PBE gives a neutral Li interstitial in galena (PbS) [Fm-3m] (32-atom cell, Pb-rich) (remark: doubtful) an E_f of -0.36 eV.
LDA predicts that a neutral Pb-on-Se antisite in rock-salt PbSe [Fm-3m] (32-atom cell, Pb-rich) has an E_f of 1.36 eV.
r²SCAN gives a neutral vacant boron site (VB) in trigonal WMoB [P3m1, #156] (pure-element reservoirs, 27-atom supercell) an E_f of 2.30 eV.
PET-OMat-S+D3(BJ) (machine-learned potential) predicts that a neutral Ga vacancy (site 2 of 2) in GaAlP2 [Cm] (32-atom cell, from the pure elements) has an E_f of 4.46 eV.
PBEsol predicts that neutral hydrogen at an interstitial site (H_i) in tetragonal Hf2TiC3 [I4/mmm, #139] (pure-element reservoirs, 30-atom supercell) has an E_f of 0.53 eV.
PBE gives a neutral vacant titanium site (VTi) (site 2 of 3) in rhombohedral Ti5C2N3 [R-3m, #166] (pure-element reservoirs, 40-atom supercell) (remark: doubtful: it includes the strain energy of another functional's geometry) an E_f of 3.95 eV.
PBEsol gives a neutral lead-on-germanium antisite (PbGe) (site 4 of 5) in orthorhombic PbGe7 [Pmm2, #25] (in the lead-rich limit, using a cell of 32 atoms) an E_f of 0.83 eV.
r²SCAN gives a neutral vacant oxygen site (VO) (4-fold site) in orthorhombic HfO2 [Pca21, #29] (in the hafnium-rich limit, using a cell of 24 atoms) an E_f of 0.90 eV.
PBE gives a neutral N vacancy (site 1 of 3) in Sc6In2GaN9 [P-31m] (36-atom cell, from the pure elements) an E_f of 2.04 eV.
PBE+D3(BJ) predicts that a neutral vacant niobium site (VNb) in hexagonal NbTiS4 [P-6m2, #187] (pure-element reservoirs, 24-atom supercell) has an E_f of 5.91 eV.
PBE predicts that a neutral vacant tellurium site (VTe) in wurtzite ZnTe (in the tellurium-rich limit, using a cell of 36 atoms) (remark: doubtful: it includes the strain energy of another functional's geometry) has an E_f of 2.67 eV.
TPSS predicts that neutral oxygen at an interstitial site (O_i) in graphite (C) [P63/mmc, #194] (pure-element reservoirs, 48-atom supercell) (remark: doubtful: it includes the strain energy of another functional's geometry) has an E_f of 1.76 eV.
PBE predicts that a neutral arsenic-on-niobium antisite (AsNb) (site 2 of 3) in monoclinic Nb4AsP3 [C2, #5] (pure-element reservoirs, 32-atom supercell) has an E_f of 4.13 eV.
PBEsol predicts that a neutral nitrogen-on-carbon antisite (NC) in trigonal Hf2Zr2CN3 [P-3m1, #164] (pure-element reservoirs, 32-atom supercell) has an E_f of -2.32 eV.
PBEsol predicts that a neutral gold-on-gallium antisite (AuGa) in tetragonal AuGaAl [I-4m2, #119] (24-atom supercell at +4.5% equibiaxial strain parallel to (001), pure elements as reservoirs) has an E_f of 0.37 eV.
PBE+rVV10L gives a neutral sulfur-on-selenium antisite (SSe) in tetragonal LuNaSSe [I41md, #109] (pure-element reservoirs, 32-atom supercell) (remark: doubtful: it includes the strain energy of another functional's geometry) an E_f of -0.48 eV.
LDA predicts that a neutral vacant zinc site (VZn) in ZnAl2O4 spinel (pure-element reservoirs, 28-atom supercell) (remark: doubtful: it includes the strain energy of another functional's geometry) has an E_f of 6.77 eV.
PET-OMat-S (machine-learned potential) gives neutral hydrogen at an interstitial site (H_i) in rhombohedral PbSnSSe [R3m, #160] (pure-element reservoirs, 28-atom supercell) an E_f of 0.95 eV.
revPBE+D3(BJ) predicts that a neutral magnesium-on-lead antisite (MgPb) in tetragonal Mg4PbP2As2 [P4/mmm, #123] (pure-element reservoirs, 36-atom supercell) (remark: doubtful: it includes the strain energy of another functional's geometry) has an E_f of -0.30 eV.
PET-OMat-S (machine-learned potential) predicts that a neutral tin interstitial (Sn_i) in monoclinic Sn2Si3GeN8 [Pm, #6] (pure-element reservoirs, 28-atom supercell) has an E_f of 3.29 eV.
LDA gives a neutral vacant oxygen site (VO) (next to 4 Al) in monoclinic Al4SnO8 [C2/m, #12] (pure-element reservoirs, 39-atom supercell) (remark: doubtful: it includes the strain energy of another functional's geometry) an E_f of 7.20 eV.
PBE gives a neutral vacant oxygen site (VO) (next to 1 Sb and 2 Ta) in monoclinic TaSbO5 [C2/m, #12] (pure-element reservoirs, 28-atom supercell) (remark: doubtful) an E_f of 3.43 eV.
PBEsol gives a neutral vacant palladium site (VPd) (8-fold site) in hexagonal Pd6AlBBi [P-6, #174] (pure-element reservoirs, 27-atom supercell) an E_f of 0.97 eV.
PW91 predicts that a neutral vacant fluorine site (VF) (site 3 of 3) in orthorhombic Mg3FeF8 [Cmmm, #65] (pure-element reservoirs, 24-atom supercell) (remark: doubtful: it includes the strain energy of another functional's geometry) has an E_f of 5.73 eV.
r²SCAN+rVV10 gives a neutral S vacancy (site 2 of 3) in WMoS3Se [P3m1] (24-atom cell, from the pure elements) (remark: doubtful: it includes the strain energy of another functional's geometry) an E_f of 3.30 eV.
LDA predicts that neutral oxygen at an interstitial site (O_i) in trigonal Ga3AsSb2 [P3m1, #156] (+3% equibiaxial strain in (0001) ∥ cubic {111}, supercell size: 24 atoms, pure elemental reservoirs) has an E_f of -2.07 eV.
LDA gives a neutral Ta-on-Sn antisite in Ta3SnS6 [P63/mcm] (40-atom cell, from the pure elements) an E_f of -0.53 eV.
MACE-MPA-0 (machine-learned potential) gives a neutral vacant oxygen site (VO) in rhombohedral Al3GaO6 [R-3, #148] (pure-element reservoirs, 40-atom supercell) an E_f of 6.39 eV.
PET-OMat-S+D3(BJ) (machine-learned potential) gives a neutral N vacancy in Mg2SnSiN4 [I-4] (32-atom cell, from the pure elements) an E_f of 2.78 eV.
MACE-MPA-0 (machine-learned potential) predicts that a neutral vacant carbon site (VC) (next to 3 Mo and 1 Si) in trigonal WMoSi2C4 [P3m1, #156] (pure-element reservoirs, 32-atom supercell) has an E_f of 0.72 eV.
LDA predicts that a neutral vacant chlorine site (VCl) in tetragonal TiBrCl [P4/nmm, #129] (pure-element reservoirs, 24-atom supercell) has an E_f of 3.54 eV.
PBE gives a neutral germanium interstitial (Ge_i) in monoclinic SiGe5N8 [Pm, #6] (pure-element reservoirs, 28-atom supercell) (remark: doubtful: it includes the strain energy of another functional's geometry) an E_f of 4.70 eV.